Simulation summary

Compound & Space group & System & measured & Theory & Remark & Work function φ [eV] \\
\hline
Ta$_2$AlC MAX phase & - & (10-10) facet, 13.3 Å thick film & - & GGA-PBEsol & - & 4.2 \\
IrCo$_2$NiGa$_4$ & R-3m, rhombohedral & (10-10) facet, 3.6 Å thick film & - & vdW-DF-C09 & doubtful & 4.2 \\
Sr$_2$Sc$_2$Bi$_2$S & I4/mmm, tetragonal & (100) facet, 7.3 Å thick film & - & r2SCAN meta-GGA & - & 3.0 \\
Rh4Cu & I4/m & (110) surface, 4.2 Å film & - & r2SCAN meta-GGA & - & 4.7 \\
HfIrIn & P-62m, hexagonal & (10-10) facet, 22.1 Å thick film & - & r2SCAN+SOC & - & 4.3 \\
Ta$_3$WC$_3$ & R3m, rhombohedral & (11-20) facet, 7.7 Å thick film & - & v2-sregTM & - & 4.2 \\
CrAl$_4$ & I4/m, tetragonal & (110) facet, 9.1 Å thick film & - & GGA-PBEsol & - & 4.0 \\
Nb$_8$Fe & Fmmm, orthorhombic & (010) facet, 4.8 Å thick film & - & r2SCAN meta-GGA & - & 3.9 \\
triiron aluminide & P6$_3$/mmc, hexagonal & (10-10) facet, 8.8 Å thick film & - & DFT-LDA & - & 4.5 \\
dinickel silicide & Fm-3m, cubic & (111) facet, 6.1 Å thick film & Ni2Si (Pnma): work function 4.79 eV (polycrystal) & HSE06 hybrid DFT & - & 4.5 \\
Ti$_2$Ta$_2$Zn & Fmmm, orthorhombic & (100) facet, 6.9 Å thick film & - & GGA-PBEsol & - & 3.9 \\
AlSn$_4$ & Ccce, orthorhombic & (001) facet, 9.9 Å thick film & - & GGA-PBEsol & - & 4.2 \\